CoAuSn2 [P-3m1] / r2SCAN+rVV10 / calculated VBM–CBM gap: 0.0 eV
RbCuMnTe₂ [#119] / r2SCAN+rVV10 / calculated VBM–CBM gap: 1.6 eV
RbBC₄N₄ [#88] / HSE06 hybrid DFT / calculated VBM–CBM gap: 7.2 eV
TmCuS₂ [#62] / DD-r2SCANH (remark: 4f levels left out) / calculated VBM–CBM gap: 2.9 eV
Mg₇Zn₄SnO₁₂ [#156] / DD-RSH-CAM with spin-orbit coupling / calculated VBM–CBM gap: 2.5 eV
Ba3Ga4O9 [P-1] / DD-r2SCANH with spin-orbit coupling / calculated VBM–CBM gap: 6.2 eV
LiNi₂O₄ [#74] / HSE06 hybrid DFT / calculated VBM–CBM gap: 1.8 eV
Ag₂₀Au₁₅Ga [#25] / r2SCAN meta-GGA / calculated VBM–CBM gap: 0.0 eV
Pd5BiSe [P4/mmm] / r2SCAN meta-GGA / calculated VBM–CBM gap: 0.0 eV
MgS [#216] / GW (G0W0 from r2SCAN) / calculated VBM–CBM gap: 5.5 eV
Cs2AgNbS4 [Fddd] / an optimally tuned hybrid with spin-orbit coupling / calculated VBM–CBM gap: 4.0 eV
Sc₂PTe [#166] / r2SCAN+rVV10 / calculated VBM–CBM gap: 0.0 eV
La₂InN [#194] / r2SCAN meta-GGA / calculated VBM–CBM gap: 0.0 eV
Zn₁₆HfTi₇O₃₂ [#12] / r2SCANh / calculated VBM–CBM gap: 2.9 eV
NiAs-type PtSb [#194] / DFT (PBEsol) / calculated VBM–CBM gap: 0.0 eV [measured: band gap = 0 eV (B8_1, a metal, no gap)]
KIn5S8 [C2/m] / DD-RSH-CAM with spin-orbit coupling / calculated VBM–CBM gap: 2.7 eV